Calculated properties

AlHCl2 on the mixed aluminum/scandium-terminated Al3Sc (111) surface | r2SCAN+rVV10//rev-vdW-DF2 (remark: the same calculation in rev-vdW-DF2 missed its lab check) | adsorbate binding energy (negative = attractive) -1.79 eV | formation energy with Al(s), HCl(g) and H2(g) as reference states -3.46 eV